## Cd3S2Se (P-3m1), bismuth-on-sulfur substitution (Bi_S), Bi doping level: 5.56%
DFT-r2SCAN results
lattice constant a: 3.943 Å
lattice constant c: 9.593 Å
mean distance from the doped site to its 6 nearest neighbours: 2.927 Å
change in volume per atom: 1.735 %

## Ti2ZrCN2 (I4mm), (110) surface plane, 8.7 Å thick
DFT (LDA) results
work function: 3.33 eV

## K2TiF6 (P-3m1), (10-10) surface plane, 9.9 Å thick
DFT-PBEsol results
ionization energy: 7.46 eV

## ordered Zr0.5Ti0.5Si2 (P2/c)
DFT-PBEsol results
formation energy: -0.64 eV per atom

## CaFe2P2 (I4/mmm), (101) surface plane, 3.6 Å thick
DFT-PBE results
remark: doubtful
surface energy: 1.65 J/m²

## ordered GaSe0.5S0.5 (P63mc), freestanding sheet, 1-layer slab
DFT (LDA) results
remark: doubtful
ionization energy: 5.85 eV

## ReFe3 (P63/mmc), (0001) surface plane, 8.0 Å thick
DFT-r2SCAN results
remark: doubtful
work function: 5.17 eV

## Li2ReCl6 (R-3)
DFT (LDA) results
magnetic moment: 0.33 μB per atom

## ordered W0.25Mo0.75S2 (Cm)
PET-OMat-S+D3(BJ) (machine-learned potential) results
volume: 17.5 Å³ per atom

## CaBe2P2 (C2/m)
PET-OMat-S (machine-learned potential) results
volume: 16.1 Å³ per atom

## InGa2N3 (Cmc21), (100) surface, 9.9 Å film
DFT-PBEsol results
electron affinity: 4.88 eV

## 1T-PtSe2, freestanding sheet, 1-layer slab
PBE+D3(BJ) results
electron affinity: 4.30 eV